{"formula": "YCu7O12", "sg": "Im-3", "case": "neutral Cu vacancy (6-fold site), 40-atom cell, from the pure elements", "xc": "r2SCAN", "E_f [eV]": 3.95}